Calculated properties

film of TiRe (110) on La₂Hf₂O₇ (110) by r2SCAN+rVV10 with HSE06 band edges (remark: this method failed a lab check: a barrier's change between two metals on one substrate) → electron Schottky barrier 1.98 eV, hole Schottky barrier 3.92 eV
NaCl (100)/Sr₂TiO₄ (001) interface by r2SCAN+rVV10 with HSE06 band edges → valence-band edge of NaCl above that of Sr₂TiO₄ -1.38 eV, conduction-band edge of NaCl above that of Sr₂TiO₄ 1.77 eV
(100)-oriented La₂O₉SiTi₂ surface (C2/m) by r2SCAN meta-GGA → surface energy per unit area 1.14 J/m^2
Ni₂In₃ (0001)/BaSi₂O₅ (100) stack by r2SCAN+rVV10 (remark: this method failed a lab check: work of separation) → interfacial work of separation 0.486 J/m^2
Nb₂AlC (0001)/CaNb₂O₆ (010) stack by r2SCAN+rVV10 → shortest interatomic distance across the interface 2.08 angstrom, interface dipole potential step ΔV 0.681 eV
cubic GeTe (110)/CuGaS₂ (110) interface by r2SCAN+rVV10 with HSE06 band edges → valence-band edge of GeTe above that of CuGaS₂ 0.961 eV, conduction-band edge of GeTe above that of CuGaS₂ -0.941 eV
junction between La₀.₅Bi₀.₅Sc₀.₇₅In₀.₂₅O₃ and BaTi₀.₇₅Sn₀.₂₅O₃ on a (001) NdScO₃ substrate by a dielectric-dependent hybrid with spin–orbit coupling → valence-band edge of La0.5Bi0.5Sc0.75In0.25O3 above that of BaTi0.75Sn0.25O3 0.881 eV, theoretical energy gap of La₀.₅Bi₀.₅Sc₀.₇₅In₀.₂₅O₃ 3.93 eV, theoretical energy gap of BaTi0.75Sn0.25O3 3.49 eV
tetragonal ZrO₂ (101)/hexagonal MoTe₂ (0001) stack by r2SCAN+rVV10 → interfacial work of separation 0.479 J/m^2, shortest interatomic distance across the interface 3.30 angstrom, interface dipole potential step ΔV 0.502 eV
Mo₂N (101)/cubic BN (110) stack by r2SCAN+rVV10 → shortest interatomic distance across the interface 1.99 angstrom, interface dipole potential step ΔV -0.915 eV
CuAlSe₂ (101)/Sr₃As₄ (110) stack by r2SCAN+rVV10 → interfacial work of separation 0.786 J/m^2, shortest interatomic distance across the interface 2.33 angstrom, interface dipole potential step ΔV 1.01 eV
RuAl (110)/rock salt-type MgO (001) interface by r2SCAN+rVV10 (remark: this method failed a lab check: a work of adhesion's change between two substrates) → interfacial work of separation 0.900 J/m^2, work of adhesion (capped at twice the metal surface energy) 0.899 J/m^2, contact angle 132 deg
tetragonal GeO₂ (101)/Mg₄Ta₂O₉ (0001) interface by r2SCAN+rVV10 with HSE06 band edges → valence-band edge of GeO₂ above that of Mg₄Ta₂O₉ -2.21 eV, conduction-band edge of GeO₂ above that of Mg₄Ta₂O₉ -4.35 eV
P-31c Ti3O(10-11) on Pm-3m CsBr(110), fit 2 by r2SCAN+rVV10 → shortest interatomic distance across the interface 2.76 angstrom, interface dipole potential step ΔV 2.02 eV
SrSi/Si (110) Schottky contact by r2SCAN meta-GGA → interface energy E_int 0.686 J/m^2
Si (100)/LiF (100) stack by r2SCAN+rVV10 → interfacial work of separation 0.326 J/m^2, shortest interatomic distance across the interface 2.58 angstrom, interface dipole potential step ΔV 1.55 eV
ErSi/Ga₂AsP (001) Schottky contact by r2SCAN meta-GGA → interface energy E_int -0.844 J/m^2
BaHBr (001)/BaSnO₃ (100) interface by r2SCAN+rVV10 with HSE06 band edges → valence-band edge of BaHBr above that of BaSnO₃ 0.726 eV, conduction-band edge of BaHBr above that of BaSnO₃ 2.22 eV
LaMg₃ (110)/Ni₃B (011) stack by r2SCAN+rVV10 → interfacial work of separation 3.57 J/m^2, shortest interatomic distance across the interface 2.38 angstrom, contact potential difference Φ(LaMg₃) − Φ(Ni₃B) -1.32 eV
Sc2Se3 (Fddd) by r2SCAN meta-GGA → E_form -1.97 eV per atom
Rh (111)/rock salt-type BaO (001) interface by r2SCAN+rVV10 → equilibrium interface separation d_eq 2.37 angstrom
In3Pt on amorphous Al2O3 by r2SCAN with HSE06 band edges (remark: a learned potential made the glass; doubtful) → hole Schottky barrier 4.41 eV
Mo (110)/fluorite-type SrF₂ (111) interface by r2SCAN+rVV10 → equilibrium interface separation d_eq 2.16 angstrom
monolayer TiNBr stacked on monolayer WS₂ by r2SCAN+rVV10 with HSE06 band edges (remark: this method failed a lab check: barrier for holes) → valence-band edge of WS₂ above that of TiNBr 1.09 eV
Nb3Te4 (P63/m) by r2SCAN meta-GGA → net spin moment 0.00 μB/atom